Simulation summary

| compound | space group | case | functional | remark | result |
|---|---|---|---|---|---|
| low-density a-InGaZnO4 (ρ = 5.24 g/cm³) | - | 24 Zn atoms, sample 6, generated by quenching, no defect introduced | DFT-r2SCAN | not checked against measurements; a learned potential made the glass | atom-to-atom spread (1σ) of the initial-state Zn 1s shift 0.39 eV; most negative Zn 1s core-level binding-energy shift from the average (initial-state approximation) -0.60 eV; largest upward shift of the Zn 1s core-level binding energy from its site-averaged value (initial-state model) 1.26 eV |
| In-Ga-Zn oxide (amorphous, 2:2:1 metal atomic ratio) | - | O atom (bonded to 1 In and 2 Ga at 1.87 to 2.22 Å), sample 8, generated by quenching, no defect introduced | r2SCAN with semicore states | such values missed their lab check; a learned potential made the glass | ¹⁷O quadrupolar coupling constant C_Q 6.64 MHz |
| SiF4(ads) on bare monoclinic-phase ZrO2(-111) | - | coverage 0.75 per nm², reacted: split into SiF3 (on O and Zr) and F (on Zr), 1 Si-F bond opened | ωB97M-V//r2SCAN+rVV10 | not checked against measurements; other products may be lower | adsorption energy of the reacted state relative to the gas-phase molecule (negative if exothermic) -2.46 eV |
| monoclinic HfO2 | P2_1/c, monoclinic | B replacing Hf, charge +1, spin 1, about C1 symmetry, nucleus: Hf with 7 O at 2.02 to 2.34 Å, 4.03 Å from the atom with the most spin | r2SCAN on HSE06 geometries | a lower, rearranged state exists; the isotropic part lacks core polarization | isotropic hyperfine coupling constant of ¹⁷⁷Hf -15.1 MHz; dipolar ¹⁷⁷Hf hyperfine coupling constant T (A∥ = a_iso + 2T) 0.60 MHz |
| GaMe3 adsorbed on hydroxylated bixbyite In2O3(111), with 3.4 bridging OH per nm² | - | intact molecule, surface coverage 0.56 nm^-2 | r2SCAN+rVV10 | at best metastable, as a reacted form is lower in r2SCAN+rVV10 | E_def,surf 0.16 eV; deformation energy of the adsorbate 0.46 eV; interaction term of the adsorption energy, with adsorbate and surface in their deformed geometries -2.16 eV; nonlocal vdW term of the adsorption energy -0.45 eV |
| gaseous Ta(NtBu)I3 | - | - | PBE0-D3(BJ) | - | distance from the central Ta to the ligand N atom 1.732 angstrom; distance from the central Ta to the ligand I atom 2.641 angstrom; intrinsic atomic orbital charge on the central Ta 0.94 e; q_Bader(Ta), central atom 2.10 e |
| a (110) superlattice of rutile TiO2 and HfO2 | - | 3 and 1 cation planes in turn, stress-free, space group Pm, the ideal rutile cell's axes a ≤ b, single domain at 0 K and fixed strain | DFT (LDA) | the same calculation in r2SCAN+rVV10 missed its lab check; the rutile cell can't hold a distortion that may lower it; the cell is polar, so this may be a frozen ferroelectric's response; its symmetry isn't settled; undoped rutile TiO2 comes out much too soft | secant permittivity along the layer normal between ±1 MV/cm 93.8; change in cross-plane polarization from 0 to 1 MV/cm 8.22 μC/cm2; stored energy density at an out-of-plane field of 1 MV/cm 4.00 J/cm³ |
| reaction MgBr(OH)⁺(g) → Mg(OH)(g) + Br⁺(g) | - | - | ωB97M-V//ωB97X-D3(BJ) | not checked against measurements | energy of dissociation at 0 K 5.53 eV |
| Sr–Cd pair (neutral atoms, isolated) | - | most stable electronic state found within the spin-unrestricted approach | scalar-relativistic r2SCAN | - | spin-squared expectation value ⟨S²⟩ at 3.5 Å 0.00 |
| Σ43 (761)[-111] symmetric tilt grain boundary in fcc Rh | - | - | RPBE | the same calculation in r2SCAN missed its lab check; a lower structure may exist; may depend on the cell's size | grain boundary energy 1.200 J/m² |
| In-Ga-Zn oxide (amorphous, 1:3:2 metal atomic ratio) | - | Ga atom (bonded to 4 O; 3.41 Å from the defect) at interstitial H (charge -1; as H on metal; nearest metals Zn at 1.7 Å, Zn at 1.7 Å, Ga at 2.8 Å, Ga at 3.0 Å and Ga at 3.4 Å) | HSE06 on r2SCAN geometries | such values missed their lab check; a learned potential made the glass; usually not the lowest form at this charge | nuclear quadrupole coupling constant C_Q of ⁷¹Ga -16.6 MHz |
| CaGa | Cmcm | r2SCAN structure, axes a < c < b | r2SCAN + Boltzmann transport with a constant relaxation time | this method missed its lab check on Hall coefficients for a constant mean free path; the lattice has imaginary phonons at 295 K in one or more functionals; so anisotropic that a polycrystal's value can lie far from the mean | low-field Hall coefficient R_0 for H ∥ a at T = 295 K 7.61 ×10⁻¹⁰ m³/C; initial slope dρ_H/dB of the ordinary Hall resistivity for B ∥ b at 295 K (negative if electron-like) -1.73 ×10⁻¹⁰ m³/C; normal Hall coefficient at 295 K in a weak magnetic field parallel to c (negative for n-type conduction) 0.032 ×10⁻¹⁰ m³/C; 295 K ordinary Hall coeff. (low field, avg. over directions, − for electrons, + for holes) 1.97 ×10⁻¹⁰ m³/C |
| e + AsCl2 → Cl + AsCl+ + 2e (dissociative ionization, gas phase) | - | - | r2SCAN-D4//ωB97X-D3(BJ) | not checked against measurements | thermochemical threshold E_th(0 K) 12.29 eV |
| gaseous ScMe2(OH)⁻ | - | doublet, anion of: hydroxodimethylscandium | ωB97X-D3(BJ) | - | zero point energy (ZPE) 2.119 eV |
| surface reaction SiClF3* → SiClF2* + F* on the Si-terminated IrSi(011) surface (axes b < a < c) | - | - | harmonic transition-state theory on optB88-vdW//rev-vdW-DF2 | the same calculation in rev-vdW-DF2 missed its lab check on barriers | log10 k_f(200 °C) in s⁻¹ 4.5; log10 k_f(300 °C) in s⁻¹ 5.8; log10 k_f(400 °C) in s⁻¹ 6.7; log10 of the backward rate constant in site⁻¹ s⁻¹ at 300 °C and unit coverages -4.9; log10 of the reactive sticking probability at 300 °C -6.7 |
| near-interface oxygen vacancy in a-HfO2/a-Al2O3 | - | 0.9 Å into the amorphous Al2O3 from interface 1, total charge 0, reaction: the O vacancy + H2 → 2 H on its cations | RPBE | one path at one site in one model; the products have a lower arrangement; not checked against measurements | energy of the final state with respect to the neutral site plus free H2 0.30 eV |